Computed values

rev-vdW-DF2 gives a lone bismuth adatom on monolayer WS$_{2}$ (no chemical reaction with the support) (remark: the same calculation in r2SCAN+rVV10 missed its lab check) a binding energy against the free atom (positive if bound) of 0.33 eV.
r2SCAN+rVV10 gives one Sn atom adsorbed on the (0001) face of Ru whose fcc hollows are saturated with H (no chemical reaction with the support) (remark: this method missed its lab check; includes the adatoms' reaction with the surface's H) a binding energy against the free atom (positive if bound) of 3.59 eV.
r2SCAN+rVV10 gives an In monomer on bare InP(110) (no chemical reaction with the support) (remark: this method missed its lab check) a binding energy against the free atom (positive if bound) of 2.12 eV.
PBEsol gives a Fe monomer on bare GaAs(110) (no chemical reaction with the support) (remark: the same calculation in r2SCAN+rVV10 missed its lab check) a binding energy against the free atom (positive if bound) of 3.51 eV.
r2SCAN+rVV10 gives a single Al adatom on α-cristobalite SiO2(101) with 2.4 OSiMe3 and 2.4 OH per nm² (no chemical reaction with the support) (remark: this method missed its lab check; may include a change of the surface itself; an atom lies within the surface) a binding energy against the free atom (positive if bound) of 0.81 eV.
rev-vdW-DF2 predicts that a lone manganese adatom on monolayer MoSe$_{2}$ (no chemical reaction with the support) (remark: the same calculation in r2SCAN+rVV10 missed its lab check) has a binding energy against the free atom (positive if bound) of 0.73 eV.
RPBE gives a single Fe adatom on the Ag(111) surface (no chemical reaction with the support) (remark: the same calculation in r2SCAN+rVV10 missed its lab check) a binding energy against the free atom (positive if bound) of 1.80 eV.
r2SCAN+rVV10 predicts that a single Sb adatom on the Pt(111) surface (no chemical reaction with the support) (remark: this method missed its lab check; the program warned about an electronic state) has a binding energy against the free atom (positive if bound) of 5.04 eV.
RPBE gives a single Nb adatom on bare CoSi2(111), ending in a Si-Co-Si trilayer (no chemical reaction with the support) (remark: the same calculation in r2SCAN+rVV10 missed its lab check) a binding energy against the free atom (positive if bound) of 6.83 eV.
r2SCAN+rVV10 gives a lone Bi adatom on an octahedrally coordinated (1T) PtSe$_{2}$ monolayer (no chemical reaction with the support) (remark: this method missed its lab check) a binding energy against the free atom (positive if bound) of 0.62 eV.
r2SCAN+rVV10 predicts that a single Fe adatom on the Ta(110) surface (no chemical reaction with the support) (remark: this method missed its lab check) has a binding energy against the free atom (positive if bound) of 4.36 eV.
RPBE predicts that a single Ti adatom on bare C54-TiSi2(001) (reacted surface configurations included) (remark: the same calculation in r2SCAN+rVV10 missed its lab check; may include a change of the surface itself; it reacts with the surface, and a lower structure may well be missing; the thin slab distorts; the surface is metastable, as it has a lower form) has a binding energy against the free atom (positive if bound) of 6.59 eV.
PBEsol predicts that a single W adatom on hydroxylated monoclinic HfO2(-111), with 2.3 terminal OH and 2.3 bridging OH per nm² (no chemical reaction with the support) (remark: the same calculation in r2SCAN+rVV10 missed its lab check; rests on an intact structure that is metastable against reacting with the surface) has a binding energy against the free atom (positive if bound) of 2.89 eV.
PBEsol gives a single indium adatom on the (110) surface of molybdenum with half a monolayer of oxygen ordered (2×1) in threefold hollow sites (no chemical reaction with the support) (remark: the same calculation in r2SCAN+rVV10 missed its lab check) a binding energy against the free atom (positive if bound) of 2.72 eV.
r2SCAN+rVV10 predicts that a Sb monomer on bare ZrN(100) (no chemical reaction with the support) (remark: this method missed its lab check) has a binding energy against the free atom (positive if bound) of 3.49 eV.
r2SCAN+rVV10 predicts that a single Co adatom on Si(100)-(2×1), with one OH and one H on each dimer, and every OH on the same side of the row (reacted surface configurations included) (remark: this method missed its lab check; an atom lies within the surface; it reacts with the surface, and a lower structure may well be missing) has a binding energy against the free atom (positive if bound) of 3.73 eV.
HSE06+D3(BJ)//r2SCAN+rVV10 gives a single Re adatom on 1L h-BN (no chemical reaction with the support) (remark: the same calculation in r2SCAN+rVV10 missed its lab check) a binding energy against the free atom (positive if bound) of 0.35 eV.
r2SCAN+rVV10 gives an isolated Mg adatom on clean wurtzite ZnO(10-10) (no chemical reaction with the support) (remark: this method missed its lab check; rests on an intact structure that is metastable against reacting with the surface) a binding energy against the free atom (positive if bound) of 2.04 eV.
r2SCAN+rVV10 gives a single Fe adatom on a free monolayer of MoS2, with one top S in 16 missing (unreacted with the surface) (remark: this method missed its lab check) a binding energy against the free atom (positive if bound) of 3.76 eV.
RPBE predicts that an individual Nb adatom on the TiN(111) slab whose next-layer N sites are saturated with adsorbed NH (no chemical reaction with the support) (remark: the same calculation in r2SCAN+rVV10 missed its lab check; rests on an intact structure that is metastable against reacting with the surface; an idealized termination) has a binding energy against the free atom (positive if bound) of 4.22 eV.
HSE06+D3(BJ)//r2SCAN+rVV10 gives a Re monomer on bare MgO(100) (no chemical reaction with the support) (remark: the same calculation in r2SCAN+rVV10 missed its lab check) a binding energy against the free atom (positive if bound) of 1.05 eV.